Calculations on a neutral Ti interstitial in TiNbAlN (P-6m2) (32-atom cell, from the pure elements) with DFT-HSE06 (remark: doubtful: it includes the strain energy of another functional's geometry) yield a formation energy of 3.90 eV.